Crystal, Space group, System, Method, Work function φ [eV]
Mg4PdAu2, -, "(0001)-oriented film, thickness: approx. 15 Å, indexing: ordered cell, substitution: Ag for outermost Mg", r2SCAN meta-GGA, 3.90
Nb3Cr, Fm-3m, "(110) surface, 9.0 Å film", SOGGA, 4.50